DFT results

| compound | theory | r(Ta–Cl) of the reacting bond in the first reactant [Å] | Mayer bond order (MBO) of the reactive Ta–Cl bond in the first reactant | Hirshfeld charge of Ta in the first reactant [e] | d(H–H) of the reacting bond in the second reactant [Å] | second-reactant H–H Mayer bond order for the bond that reacts |
|---|---|---|---|---|---|---|
| the gas-phase protolysis TaH(CH3)3Cl + H2 → TaH2(CH3)3 + HCl | ωB97X-D3(BJ) | 2.30 | 1.09 | 0.65 | 0.76 | 1.00 |